* BiSSbSe<sub>2</sub> in P3m1: r²SCAN+D4 energy of formation -0.32 eV/atom
* Ac<sub>2</sub>GeO<sub>10</sub>RaSn<sub>2</sub> in P4/mmm: HSE06 energy of formation -2.40 eV/atom